First-principles data

otherwise clean pseudomorphic Si0.5Ge0.5(001)-2×1 on Si (−2.0% in-plane strain), reaction BCl* → B* + Cl* (decomposition of an adsorbed fragment; the group's Cl moves to a surface Si atom that is two bonds from its site) bridging the two atoms of one dimer (Si and Si), 2.36 nm² supercell by r²SCAN+rVV10 (remark: one random arrangement of the alloy) -> product-state bond length of the newly formed Cl–Si bond 2.09 Å